MoTa₂Ti (Immm, orthorhombic) / rMS-RPBEl / computed band gap: 0.00 eV
In₂CdCu₂Se₅ (Cm, monoclinic), -1.6% isotropic strain within the (001) plane / DFT (LDA) / computed band gap: 0.00 eV
InRuNbSc (P4mm, tetragonal), -0.8% [100] uniaxial strain / DFT-PBEsol / computed band gap: 0.00 eV
C14H8Se2 (P21/c), +2% biaxial strain in the (100) plane / optB86b-vdW / computed band gap: 2.38 eV